First-principles data

polar orthorhombic ZrO2 (space group 29) with cation-site Mg at 3.12% and compensating O vacancies on 1.56% of the O sublattice, (111) film at -3% biaxial strain, one quasi-random Zr31MgO63 cell, single domain, axis 1 the long one and 3 along the polarization as counted from fluorite by DFT-r2SCAN (remark: not checked against measurements) → elastic constant C11 406 GPa, elastic constant C22 396 GPa, elastic constant C33 379 GPa, elastic constant C23 133 GPa, elastic constant C13 133 GPa, elastic constant C12 171 GPa
amorphous In-Zn-O with In:Zn = 1:3, O atom (neighbours Zn at 1.95 Å (which has 4 O), Zn at 2.07 Å (4 O), Zn at 2.08 Å (4 O), In at 2.11 Å (5 O); 2.44 Å from the defect) at an O vacancy (charge 0; the missing O was bonded to 3 In and 1 Zn; nearest metals In at 2.0 Å, In at 2.0 Å, In at 2.7 Å, Zn at 2.7 Å and Zn at 2.9 Å) by r2SCAN ΔSCF (remark: not checked against measurements; a learned potential made the glass; it may ionize in a larger cell) → core-level O 1s binding-energy shift (relative to its element's mean in the defect-free film) 0.50 eV
a-HfO2 slab with 6.7 surface OH per nm², reaction O-H* + HfCl4 → O-HfCl3* + HCl at a full inhibitor layer of 2,2,6,6-tetramethyl-3,5-heptanedione (enol) (bound by Hthd + OH* → C11H19O2* + H2O; 1.7 per nm²), less one molecule per cell,, 1.19 nm² cell by r2SCAN+rVV10 (remark: an unconfirmed saddle; one patch of a glass that a learned potential made) → reacting H-Cl distance at the transition state 1.31 Å, reacting Hf-O distance at the transition state 2.07 Å, reacting O-H distance at the transition state 2.21 Å, reacting Hf-Cl distance at the transition state 4.36 Å
aqueous conversion of [Mg(C2H4NO2)(H2O)4]⁺ (octahedral, singlet, ligand bound by 1 amine N and 1 carboxyl O) to [Mg(C2H4NO2)(H2O)5]⁺ (octahedral, singlet, ligand bound by 1 carboxyl O), balanced by liquid water; ligand, in any protonation state: glycinate by LC-ωPBE-D3(BJ)/SMD//B3LYP-D4 with no outer waters (remark: not checked against measurements) → standard Gibbs energy change at 25 °C 26.2 kJ/mol
rutile TiO2 supercell (8 formula units) with 1 Si substituting for Ti, (001) film at -2% biaxial strain, space group C2/m by r2SCAN+rVV10 (remark: not checked against measurements) → strain energy relative to the stress-free cell 29.0 meV per formula unit, mean in-plane stress (positive if tensile) -8.1 GPa
the reaction Ir(CH2CHCH2)3* + H* → Ir(CH2CHCH2)2* + CH3CHCH2* on Si-terminated IrSi(011) (axes b < a < c) by rev-vdW-DF2 (remark: this method missed its lab check; DFT didn't follow the whole path) → activation barrier from the separately adsorbed reactants 1.02 eV
zinc-blende GaAs (F-43m), C on Ga's site, neutral, 1 unpaired electron by r2SCAN + T-matrix and Boltzmann transport (remark: this method missed its lab check; leaves out scattering by the defect's spin or reorientation; the change in the bonds probably reaches beyond the atoms calculated) → threshold defect concentration (lowering the lattice thermal conductivity at 300 K by 10%) 1.4e+19 cm⁻³, threshold defect concentration (lowering the lattice thermal conductivity at 300 K by 50%) 1.8e+20 cm⁻³
the gas-phase protolysis Ir(C2H4)2Cp + HCOOH → Ir(C2H4)2(HCOO) + CpH by transition-state theory with Eckart tunneling on r2SCAN-D4//ωB97X-D3(BJ) (remark: the same calculation in ωB97M-V missed its lab check on rates) → log10 of the rate constant in cm³ molecule⁻¹ s⁻¹ (100 °C, high-pressure limit) -26.4, log10 of the rate constant in cm³ molecule⁻¹ s⁻¹ (200 °C, high-pressure limit) -24.0, log10 of the rate constant in cm³ molecule⁻¹ s⁻¹ (300 °C, high-pressure limit) -22.4, log10 of the rate constant in cm³ molecule⁻¹ s⁻¹ (400 °C, high-pressure limit) -21.3
gaseous TaF5(thf), name: pentafluoro(tetrahydrofuran)tantalum by ωB97X-D3(BJ) → shortest Ta-F distance (center to ligand) 1.856 Å, longest Ta-F distance (center to ligand) 1.891 Å, Ta-O distance 2.187 Å, smallest F-Ta-F angle 88 degrees, largest F-Ta-F angle 166 degrees, smallest F-Ta-O angle 82 degrees
orthorhombic NbZn16 (Cmcm, #63) by RPBE//rev-vdW-DF2 (remark: not checked against measurements) → formation energy -0.03 eV per atom
one aluminum atom incorporated substitutionally on the titanium sublattice 1.3 Å beneath the C49-TiSi2(021) surface terminated by silicon, axes a < c < b, Al relaxes off the site by r2SCAN+rVV10 on rescaled rev-vdW-DF2 geometries (remark: the same calculation in rev-vdW-DF2 missed its lab check on pure metals; the real surface would probably be partly covered by its own adatoms) → substitution energy (Al taken from solid Al, Ti returned to solid Ti) 2.48 eV
Al3Ti (I4/mmm), (213) surface, outer planes as cut: Al/Al/Al/Ti at depths of 0.0/0.4/0.7/1.1 Å, axes: 3.8 × 3.8 × 8.6 Å by rev-vdW-DF2 (remark: not checked against measurements) → work function 4.33 eV
zinc-blende CdS (F-43m), interstitial Ti by r2SCAN with HSE06 band edges (remark: a lower state may be missing; less sure for a partly filled d or f shell; an unsure finite-size correction) → transition level above valence band (+4/+3) 0.56 eV, transition level below conduction band (+4/+3) 1.54 eV, transition level above valence band (+3/+2) 1.17 eV, transition level below conduction band (+3/+2) 0.94 eV
clean (100)-oriented TiN surface, surface Ti atom (bonded to 5 N, and to Cl of the adsorbate; 0.1 Å below the adsorbate-free surface's top heavy atom; one of 3 alike) beside reacted SiHCl3 (split into Cl2HSi (on Ti) and Cl (on Ti)), coverage 0.86 per nm² by PBEsol ΔSCF on r2SCAN+rVV10 geometries (remark: its lab check passed, but had no case like this; its calibration, in a metal, may not carry over; other products may be lower) → core-level Ti 2p3/2 binding energy (from the Fermi level, calibrated to one measured line) 454.95 eV
HF attack on a Si(OH)3-NHSi(CH3)3 cluster representing SiCN with Si–N bond rupture in aqueous medium, 3 further explicit waters, etchant at 1 mol/L, associative path by r2SCAN-D4/SMD//B3LYP-D4 (remark: this method missed its lab check) → Gibbs energy of the reactant complex relative to the separated reactants (25 °C) 2.1 kJ/mol, Gibbs energy of the first transition state relative to the separated reactants (Si-F forms, 25 °C) 18.1 kJ/mol, Gibbs energy of the intermediate relative to the separated reactants (adduct, 25 °C) -21.2 kJ/mol, Gibbs energy of the second transition state relative to the separated reactants (Si-N breaks, 25 °C) -8.0 kJ/mol, Gibbs energy of the product complex relative to the separated reactants (25 °C) -45.2 kJ/mol
bare α-quartz SiO2(0001), closed by siloxane bridges, recoil ejection of Si from the surface, kick along the outward normal to the Si atom, which has 4 Si-O bonds to the surface and lies 0.63 Å below the highest atom, 1.44 nm² cell at 0 K, one trajectory after a recoil of 26.31 eV by r2SCAN molecular dynamics → force pulling the Si back (at 37.79 fs) 3.06 eV/Å, force pulling the Si back (at 48.19 fs) 1.92 eV/Å, force pulling the Si back (at 58.22 fs) 1.43 eV/Å, force pulling the Si back (at 71.94 fs) 0.60 eV/Å, force pulling the Si back (at 84.36 fs) 0.35 eV/Å
amorphous Al2O3 with 7.2 OH per nm², reaction AsH3 → AsH2* + H*, 1.11 nm² cell, gas at 10 Pa by transition-state theory on rev-vdW-DF2//r2SCAN+rVV10 (remark: this method missed its lab check on sticking probabilities; one patch of a glass that a learned potential made; the product can fall back, so it assumes a further step that takes 1 s; the slab has a lower form; with estimated vibrations) → log10 of the net rate per site in s⁻¹, ignoring competing reactions (150 °C) -28.0, log10 of the net rate per site in s⁻¹, ignoring competing reactions (250 °C) -24.8, log10 of the net rate per site in s⁻¹, ignoring competing reactions (350 °C) -22.6, log10 of the net rate per site in s⁻¹, ignoring competing reactions (450 °C) -21.0
cubic iridium (Fm-3m, #225), under a constant hydrostatic pressure of 8 GPa, in tension along [111], other stresses relaxed, stress and strain counted from the hydrostatic state by DFT-r2SCAN (remark: past the first instability in r2SCAN) → transverse strain (perpendicular to the load and to [1-10], at 10% tensile strain) -1.6 %, transverse strain (perpendicular to the load and to [1-10], at 12.5% tensile strain) -1.9 %, transverse strain (perpendicular to the load and to [1-10], at 15% tensile strain) -2.3 %, transverse strain (perpendicular to the load and to [1-10], at 17.5% tensile strain) -2.6 %, transverse strain (perpendicular to the load and to [1-10], at 20% tensile strain) -2.9 %, transverse strain (perpendicular to the load and to [1-10], at 22.5% tensile strain) -3.2 %
polar orthorhombic ZrO2 (space group 29) with cation-site Sc at 6.25% and compensating O vacancies on 1.56% of the O sublattice, (001) film at +2% biaxial strain, one quasi-random Zr30Sc2O63 cell, lowest unconstrained path found for polarization reversal in 32 formula units by DFT-PBEsol (remark: not checked against measurements; the path passes a structure below both polar states) → switching barrier 13.3 meV per formula unit
gas-phase reaction Ru(C2H5)Cp(CO)2 + B(OH)(OSiH3)2 → Ru(OB(OSiH3)2)Cp(CO)2 + C2H6, second reactant: a molecular model of boron's hydroxyl; surface modeled: silica by transition-state theory with Eckart tunneling on ωB97M-V//ωB97X-D3(BJ) (remark: not checked against measurements) → log10 of the rate constant in cm³ molecule⁻¹ s⁻¹ (100 °C, high-pressure limit) -35.3, log10 of the rate constant in cm³ molecule⁻¹ s⁻¹ (200 °C, high-pressure limit) -31.3, log10 of the rate constant in cm³ molecule⁻¹ s⁻¹ (300 °C, high-pressure limit) -28.6, log10 of the rate constant in cm³ molecule⁻¹ s⁻¹ (400 °C, high-pressure limit) -26.8
oxygen vacancy in amorphous In–Ga–O (In:Ga = 2:1), 180-atom sample no. 5, Fermi level at the conduction band minimum, against ½O2 by DFT-HSE06 (remark: a learned potential made the glass; not checked against measurements) → formation energy at the most stable site (charge 0) 2.12 eV
the gas-phase reaction GaBr3(AsH3) → GaBr3 + AsH3 by a collision-limit estimate on ωB97M-V//PBE0-D3(BJ) (remark: not checked against measurements) → log10 of an upper bound on the high-pressure rate constant in s⁻¹ (200 °C) 12.2
Mg-Si co-doped wurtzite AlN with 16.7% Mg and 16.7% Si on the cation sites, (0001) film at 0% biaxial strain, one quasi-random Al32Mg8Si8N48 cell, single domain by DFT-PBEsol (remark: not checked against measurements) → elastic constant C11 347 GPa, elastic constant C12 129 GPa, elastic constant C13 104 GPa, elastic constant C33 321 GPa, elastic constant C44 103 GPa
HfCl4 adsorbed on bare Si(100), with buckled dimers (p(2×2)), coverage 0.85 per nm², intact by r2SCAN+rVV10 (remark: at best metastable, as a reacted form is lower in r2SCAN+rVV10) → net Bader charge on the adsorbate -0.31 e, vacuum level shift on adsorption 0.24 eV
the gas-phase ion-pair formation e⁻ + CFBrI → CBrI⁺ + F⁻ + e⁻ by ωB97M-V//ωB97X-D3(BJ) (remark: not checked against measurements) → thermochemical threshold energy at 0 K 9.45 eV
gas-phase DEA reaction TiH3Cl + e⁻ → TiH3 + Cl⁻ by ωB97M-V//ωB97X-D3(BJ) (remark: not checked against measurements) → thermochemical threshold energy at 0 K 0.75 eV
Rh(cyclo[CH2CHCHCHCHCH])(MeCp) adsorbed on Rh(111) by optB88-vdW//rev-vdW-DF2 (remark: the same calculation in rev-vdW-DF2 missed its lab check) → formation energy (against Rh(s), CH4(g) and H2(g)) 9.95 eV
gas-phase dissociation Mo(NtBu)Me → MoMe + NtBu by B2GP-PLYP-D3(BJ)//ωB97X-D3(BJ) (remark: not checked against measurements) → bond dissociation energy at 0 K 4.45 eV
cubic zirconium(III) nitride (Fm-3m, #225), in shear on (001) along [110], other stresses relaxed by DFT-r2SCAN → shear modulus (at small strain) 126 GPa
Sn-doped Si3Ge (P-4m2, 2.08% of Ge sites substituted, 2.5×10²⁰ cm⁻³), ordered alloy, periodic array of neutral dopants, at the undoped r2SCAN lattice, site symmetry -42m by DFT-r2SCAN (remark: not checked against measurements) → mean nearest-neighbor distance of Sn 2.532 Å, displacement of Sn from the lattice site 0.00 Å, mean nearest-neighbor distance of the replaced atom in the undoped host 2.396 Å
InGaZnO4 (amorphous, low density, 5.24 g/cm³), O atom (neighbours Ga at 1.84 Å (which has 4 O), Ga at 1.89 Å (3 O), Zn at 1.99 Å (4 O); 2.87 Å from the defect) at an O vacancy (charge +1; the missing O was bonded to 2 Ga and 1 Zn; nearest metals Ga at 1.7 Å, Ga at 1.8 Å, Zn at 3.3 Å, Ga at 3.9 Å and In at 3.9 Å) by HSE06 on r2SCAN geometries (remark: not checked against measurements; a learned potential made the glass; this form is never the stable one in HSE06) → isotropic ¹⁷O hyperfine coupling -75.5 MHz, principal ¹⁷O hyperfine value (smallest in size) -67.1 MHz, principal ¹⁷O hyperfine value (middle in size) -67.4 MHz, principal ¹⁷O hyperfine value (largest in size) -91.9 MHz
hydrogenated a-SiCN containing 39 atom % H (Si36N22C28H54 supercell), reaction Si-C + H2 → Si-H + H-C of one molecule with one Si-C bond, at one 1.89 Å bond picked as typical, with the attacked Si bonded to 1 N and 3 C, and the leaving C to 4 Si at angles of 89°, 104° and 132° to the bond, with the molecule beside it, before it reacts by r2SCAN+rVV10 (remark: the glass is a bond-switching model) → distance from the attacked Si to the leaving C 1.91 Å, distance from the attacked Si to the molecule's attacking H 5.34 Å, distance from the molecule's attacking H to the transferred H 0.75 Å, distance from the leaving C to the transferred H 6.06 Å